Computed values

When the initial uptake of tricarbonyl(trimethylenemethane)ruthenium after the inhibitor butylphosphonic acid (100 Pa; a full layer wherever it stays) on Cu2O(100) with 5.6 bridging OH per nm² (a model of copper's native oxide) versus amorphous SiO2 with 4.1 OH per nm² (precursor at 10 Pa) is calculated with transition-state theory on r2SCAN+rVV10 (no better than guessing on published processes) (remark: this method missed its lab check on sticking probabilities; first steps on ideal surfaces, not a film's selectivity; one patch of a glass that a learned potential made; the reference surface relaxed to a lower form; the slab has a lower form; this approach missed its lab check on selectivity; uptake on SiO2 may be too high; uptake on oxidised Cu may be too low), the decimal log of the ratio of uptake rates on oxidized Cu and on SiO2 at 150 °C is -65.0, the decimal log of the ratio of uptake rates on oxidized Cu and on SiO2 at 250 °C is -52.4 and the decimal log of the ratio of uptake rates on oxidized Cu and on SiO2 at 350 °C is -43.9.